With ωB97M-V//ωB97X-D3(BJ), we obtain for gaseous GaBr2I (name: dibromoiodogallium) a contribution of iodine 5p atomic orbitals to the molecular orbital that loses an electron on vertical ionization of 90 %, a contribution of bromine 4p atomic orbitals to the molecular orbital that loses an electron on vertical ionization of 8 % and a r_rms (ionized orbital, vertical ionization) of 1.8 Å.